Simulation summary

DFT-LDA run on SnC (P6_3mc), +1.6% strain along [11-20], no Poisson relaxation finished: effective mass of electrons = 0.09 mₑ
DFT (PBEsol) run on Sc2La4O (I4/mmm) finished: heat of formation = -0.58 eV/atom
DFT-LDA run on cubic perovskite FeBaO3, +2.4% strain along [001], no Poisson relaxation finished: calculated band-gap energy = 0.00 eV
RPA@PBEsol run on NiCoFe2B4 (Pm), ordered, space group Pm (remark: doubtful: it includes the strain energy of another functional's geometry) finished: configurational energy (Amm2 ordering taken as zero) = -3.951 meV per atom